We ran HSE06 on the Si-Al pair (Si_Hf–Al_Hf) in m-hafnia (remark: the host may rearrange around Al_Hf–Si_Hf(+2); the host may rearrange around Al_Hf(+1)) and found that its Eb (Fermi level at the host's own trapped hole's level, positive if bound) is 0.71 eV.